OFR2 predicts that ordered Ta0.75Nb0.25Ir2 in P1, No. 1 (remark: doubtful: it includes the strain energy of another functional's geometry) has an energy of mixing from TaIr2 and NbIr2 in the C2/m structure of 0.136 meV/atom.